Simulation summary

Q: What does LDA on r²SCAN+rVV10 geometries give for a RuAl/Hf0.5Zr0.5O2/RuAl capacitor (polar Pca2_1 (001) film, (110) electrodes, short-circuited) (8 cation planes thick, ordered alloy, CsCl-type RuAl strained to the film, abrupt single-domain model, polarization referenced to cubic fluorite, 1/2 F added per outermost cation at the top interface, P pointing away from the top interface) (remark: not checked against measurements)?
A: The n-type Schottky barrier shift at the top interface with respect to the stoichiometric case is -0.07 eV.

Q: What does TASK on r²SCAN+rVV10 geometries give for a short-circuited TiN(111)/Hf0.5Zr0.5O2(001)/TiN(111) capacitor with a polar Pca2_1 film and Ti-terminated electrodes (8 cation planes thick, ordered alloy, rock-salt TiN strained to fit the film, abrupt single-domain model, polarization counted from cubic fluorite, with Ta in place of all the outermost cations and 1/2 O added for each outermost cation at its top interface, polarized away from the top interface) (remark: not checked against measurements; the film became distorted at an interface; the reference film became distorted at an interface)?
A: The n-type Schottky barrier shift at the top interface with respect to the stoichiometric case is 0.43 eV.

Task: estimate the r²SCAN+rVV10 result for an MFM capacitor at V = 0 (film: Pca21 Hf0.5Zr0.5O2 (001), both electrodes: Mo (110)) (8 cation planes thick, ordered alloy, bcc Mo strained to fit the film, abrupt single-domain model, polarization counted from cubic fluorite, with Zn in place of all the outermost cations and 1 O removed for each outermost cation at its top interface, polarized toward the top interface) (remark: not checked against measurements; the film became distorted at an interface).
Answer: n-type Schottky barrier shift at the top interface with respect to the stoichiometric case 0.19 eV

Task: estimate the PBEsol on r²SCAN+rVV10 geometries result for an MFM capacitor at V = 0 (film: Pca21 ZrO2 (111), both electrodes: Ru (0001)) (6 cation planes thick, hcp Ru strained to fit the film, abrupt single-domain model, polarization counted from cubic fluorite, with 1/2 O removed and 1/2 N added for each outermost cation at its top interface, polarized away from the top interface) (remark: not checked against measurements).
Answer: n-type Schottky barrier shift at the top interface with respect to the stoichiometric case -0.07 eV

Task: estimate the PBEsol on r²SCAN+rVV10 geometries result for an MFM capacitor at V = 0 (film: Pca21 Hf0.5Zr0.5O2 (111), both electrodes: Ru (0001)) (6 cation planes thick, ordered alloy, hcp Ru strained to fit the film, abrupt single-domain model, polarization counted from cubic fluorite, with In in place of all the outermost cations and 1/2 O removed for each outermost cation at its top interface, polarized toward the top interface) (remark: not checked against measurements).
Answer: n-type Schottky barrier shift at the top interface with respect to the stoichiometric case 0.83 eV